Computed values

Within GGA-PBEsol, Pd2Sn3 (P63/mmc) is found to have a calculated band gap Eg of 0.0 eV.
As measured, MgTiO3 (R-3) has a band gap of 3.7 eV (298 K). orthorhombic perovskite MgTiO3 (Pnma) was studied in HSE, where its calculated band gap Eg equals 4.0 eV.
1T-SiTe2 (uniaxial strain ∥ [11-20]: -3%) was studied in HSE06+D3(BJ), where its calculated band gap Eg equals 0.0 eV.
orthorhombic Sr3VN3 (Cmcm) (with the lattice vectors of Sr3NbN3) was studied in BLYP, where its calculated band gap Eg equals 0.8 eV.
rhombohedral K3TeO3F3 (R3) (+3% biaxial strain in (0001), no Poisson relaxation) was studied in MS2, where its calculated band gap Eg equals 3.3 eV.
trigonal MgCd5S4Te2 (P3m1) was studied in PBEsol0, where its calculated band gap Eg equals 1.4 eV.
Al3Sb2As (Cmcm) (+2.4% uniaxial strain along [001]) was studied in SCAN, where its calculated band gap Eg equals 0.0 eV.
Ta3W2 (C2/m) was studied in HSE, where its calculated band gap Eg equals 0.0 eV.